Computed values

r2SCAN+rVV10 gives the reaction Ti-O + NH3 → Ti-NH2 + H-O of one molecule with one Ti-O bond in vitreous TiO2 (single site picked for low TS energy, d(Ti–O) = 1.78 Å, attacked Ti coordination 5 O, leaving O coordination 2 Ti, ∠Ti–O–Ti = 131°, results for the product) (remark: a learned potential made the glass; other bonds change too; the attacked bond doesn't fully break) a Bader effective charge of the Ti being attacked of 2.30 e, a Bader charge on the leaving O atom of -1.24 e, a partial charge (Bader) on the molecule's N of -1.33 e and a partial charge (Bader) on the transferred H of 0.65 e.